Computed values

- clean Ru(0001), trimethoxy(propyl)silane adsorbed, 1.01 nm² cell: r2SCAN+rVV10 adsorption energy of the intact molecule, negative when bound -1.86 eV
- amorphous indium gallium zinc oxide with an atomic ratio of In:Ga:Zn = 3:1:2, O atom (bonded to 3 In and 1 Zn; 3.06 Å from the defect) at an O vacancy holding two H (charge 0; as two H on metals; the missing O was bonded to 2 In, 1 Ga and 1 Zn; nearest metals In at 2.1 Å, In at 2.1 Å, Ga at 2.3 Å, Zn at 2.8 Å and Ga at 3.3 Å): HSE06 on r2SCAN geometries (remark: such values missed their lab check; a learned potential made the glass; includes a lasting rearrangement of the glass) ¹⁷O C_Q 2.74 MHz
- hexagonal lanthanum oxide [#164], Ni interstitial defect: r2SCAN with HSE06 band edges (remark: a lower state may be missing; such peaks were too low in GaN) free-to-bound emission peak (radiative electron capture, initial q = +2) 1.44 eV
- clean W(110), reaction PC4H11O3* → PC4H10O2* + HO* at a full inhibitor layer of butylphosphonic acid (bound by BuPO3H2 → PC4H10O3* + ½ H2; 5.4 per nm²), 1.48 nm² cell: transition-state theory on optB88-vdW//r2SCAN+rVV10 (remark: r2SCAN+rVV10 missed its lab check on layers' densities and losses; an unconfirmed saddle; faster ways of decomposing weren't searched; other bonds change too; the initial surface has a lower form; the product can fall back, so it assumes a further step that takes 1 s; the products may lie far above their lowest places; with estimated vibrations) log10 of the net rate per site in s⁻¹ at 150 °C, ignoring competing reactions 0.6, log10 of the net rate per site in s⁻¹ at 250 °C, ignoring competing reactions 0.5, log10 of the net rate per site in s⁻¹ at 350 °C, ignoring competing reactions 0.5, log10 of the net rate per site in s⁻¹ at 450 °C, ignoring competing reactions 0.4
- a-InGaZnO4 at a low density of 4.75 g/cm³, O atom (bonded to 1 In, 1 Ga and 1 Zn at 1.81 to 2.07 Å), defect-free, quenched sample 8: LAK on r2SCAN geometries (remark: such values missed their lab check; a learned potential made the glass) ¹⁷O C_Q 4.63 MHz
- one Nb atom on free-standing graphene with a single C vacancy: HSE06+rVV10 on r2SCAN+rVV10 geometries (remark: the same calculation in r2SCAN+rVV10 missed its lab check) binding energy at the most stable site, relative to the free atom (positive = bound) 8.23 eV, transition-state energy for penetration relative to the free atom -4.03 eV, energy of the lowest-energy site referenced to the adatom on the pristine sheet -7.03 eV, E_TS for penetration vs. adatom on the pristine sheet -2.83 eV
- clean Mo(110), surface Mo atom (bonded to 10 Mo, and to Si and Cl of the adsorbate; 0.1 Å above the adsorbate-free surface's top heavy atom) beside reacted SiH2Cl2 (split into SiH2 (on Mo) and 2 × Cl (on Mo)), coverage 0.89 per nm²: r2SCAN+rVV10 (remark: other products may be lower) Mo-Mo bond length (min) 2.68 angstrom, longest Mo-Mo bond distance 3.27 angstrom, Mo–Si(ads) bond length 2.52 angstrom, Mo–Cl(ads) bond length 2.58 angstrom
- an O vacancy near the interface of amorphous HfO2 on amorphous InGa3Zn2O8, 6.3 Å into the amorphous InGa3Zn2O8 from interface 2, total charge +2, reaction: H in the O vacancy + H on a nearby anion → the vacancy + H2: r2SCAN (remark: one path at one site in one model; may include a change elsewhere in the stack; not checked against measurements) activation barrier in the forward direction 2.32 eV, E_TS − E_FS 0.31 eV, ΔE = E_final − E_initial 2.01 eV
- amorphous SiO2 with 4.1 OH/nm², reaction O-H* + Hf(NMe2)4 → O-Hf(NMe2)3* + HNMe2 (Hf(NMe2)4 = tetrakis(dimethylamido)hafnium) at a full inhibitor layer of bis(dimethylamino)dimethylsilane (bound by SiMe2(NMe2)2 + H* → SiC4H12N* + C2H7N; 2.1 per nm²), 1.45 nm² cell: rev-vdW-DF2//r2SCAN+rVV10 (remark: not checked against measurements; one patch of a glass that a learned potential made; the slab has a lower form) transition-state energy relative to the separated reactants -0.01 eV, transition-state energy relative to the adsorbed state 0.63 eV, reaction energy to the adsorbed products, relative to the separated reactants -0.86 eV, E(separated products) − E(separated reactants) -0.56 eV
- amorphous HfSiO4, reaction Hf-O + NH3 → Hf-NH2 + H-O of one molecule with one Hf-O bond, lowest found in a search over such bonds: r2SCAN on r2SCAN+rVV10 geometries (remark: barely checked against measurements; a learned potential made the glass; probably about 0.2 eV too low, to judge by coupled cluster on molecules; the search is unsure in glasses with a metal; the attacked bond doesn't fully break) relative TS energy ΔE_TS (w.r.t. the gas-phase reactant and guest-free glass) 0.01 eV
- CH2CHCH(ads) → CH2CCH(ads) + H(ads) on the Cu(111) surface: rev-vdW-DF2 (remark: not checked against measurements) Δ_rE for separately adsorbed species 0.39 eV
- wurtzite AlN [P63mc], Br on N's site, charge +2, no free-carrier scattering, 1e20 defects/cm³, averaged over directions: PBEsol (partly with r2SCAN force constants) + T-matrix and Boltzmann transport (remark: the same calculation in r2SCAN missed its lab check on dopants that give free carriers) lattice thermal conductivity κ_L at 300 K in the mass-only approximation for defect scattering 146 W/(m·K)
- aqueous-phase hydrolysis of the Sn-O linkage by water in the Sn(OH)3-OSn(OH)3 cluster representing SnO2, 2 further explicit waters, in pure water, hydrolysis: r2SCAN-D4/SMD//B3LYP-D4 (remark: this method missed its lab check; in ωB97M-V/SMD it lies below a neighboring minimum, so is no barrier from that side; includes the metal's uptake of water; the metal may hold too few waters; forms with a further bridge, which can be much lower, were left out) ΔG(separated reactants → TS) at 25 °C for Sn–O rupture -43.7 kJ mol⁻¹
- 8-formula-unit anatase TiO2 cell containing 2 substitutional Al_Ti and 2 interstitial Li_i, lowest arrangement found, stress-free, space group P-4m2, the ideal anatase cell's axes a ≤ b, single domain at 0 K and fixed strain: LDA (remark: the same calculation in r2SCAN+rVV10 missed its lab check) secant permittivity along b between ±1 MV/cm 59.3, induced polarisation along the b axis at 1 MV/cm 5.16 μC/cm2, energy storage density at 1 MV/cm along b 2.49 J/cm³
- gas-phase reaction Rh(EtCp)(cod) → Rh(CH3)(cod) + cyclo[C(CH2)CHCHCHCH], cod: 1,5-cyclooctadiene: transition-state theory on r2SCAN-D4//PBE0-D3(BJ) with Lindemann falloff (remark: the same calculation in ωB97M-V missed its lab check on main-group rates; the saddle lies below the separated products; a bond opens before this saddle, over an unknown barrier) upper bound on the rate constant as log10(k/s⁻¹), 300 °C, 100 Pa N2 -10.3
- nitrogen substituting for oxygen in amorphous indium gallium zinc oxide (In:Ga:Zn = 1:4:1), at an O site originally bonded to Ga at 1.81 Å, Ga at 1.91 Å, In at 2.12 Å, Fermi level at the conduction band minimum, against ½N2 and ½O2: HISS (remark: a learned potential made the glass; not checked against measurements, and a related check on crystals missed; a single hole may be bound too weakly; one site in one model) energy of formation for charge state 0 4.71 eV